## PbSbS2Br (C2/m), S-site As (4-fold site), site fraction 1/12
r²SCAN results
remark: doubtful
substitution energy E_sub: 1.55 eV

## SnGe4 (Cm), Sn-site Sb (site 1 of 2), site fraction 1/6
vdW-DF-cx results
remark: doubtful: it includes the strain energy of another functional's geometry
substitution energy E_sub: 0.48 eV